DFT results

| formula | symmetry | system | method | remark | result |
|---|---|---|---|---|---|
| monoclinic HfO2 | - | N–Ca complex (N_O–Ca_Hf), charge 0, spin 1/2, on the O site with 3 Hf at a mean 2.08 Å, about C1 symmetry, nucleus: O with 3 Hf at 2.02 to 2.12 Å, 2.61 Å from the atom with the most spin | DD-PBE0 on HSE06 geometries | - | isotropic ¹⁷O hyperfine coupling a -4.26 MHz; axial ¹⁷O hyperfine coupling b (A∥ = a + 2b) -2.71 MHz; quadrupole coupling eQVzz/h of ¹⁷O 0.70 MHz; net spin on the atom (in its Voronoi cell) 0.015 electrons |
| α-Al2O3 | R-3c | Cl on O's site next to Ga on Al's site, charge 0, spin 1/2, about C1 symmetry, nucleus: O with 3 Al at 1.83 to 1.93 Å and 1 Ga at 1.98 Å, 1.98 Å from the atom with the most spin | r2SCAN on HSE06 geometries | this charge is never the stable one; in a test radical the isotropic part was over 25% off the all-electron value | isotropic ¹⁷O hyperfine coupling a -132 MHz; axial ¹⁷O hyperfine coupling b (A∥ = a + 2b) -16.6 MHz |